rev-vdW-DF2 predicts that substitutional As on one Si site 4.5 Å below the Si-terminated CoSi2(111) surface has a height of As above the clean surface's top atoms of -4.53 Å, a displacement of As from the lattice site of 0.01 Å, a distance from As to the nearest Co of 2.32 Å, a distance from As to the nearest Si of 2.73 Å, a Bader charge of As of -0.12 e and a largest displacement of a host atom of 0.08 Å.

rev-vdW-DF2 gives arsenic replacing one titanium atom 2.8 Å below the C54 TiSi2(131) surface terminated by silicon and titanium (c > b > a cell setting, As does not stay on the site when relaxed) (remark: metastable, as a structure with a displaced host atom lies lower) a height of As above the clean surface's top atoms of -1.55 Å, a displacement of As from the lattice site of 1.43 Å, a distance from As to the nearest Ti of 2.43 Å, a distance from As to the nearest Si of 2.45 Å, a Bader charge of As of -0.65 e and a largest displacement of a host atom of 1.11 Å.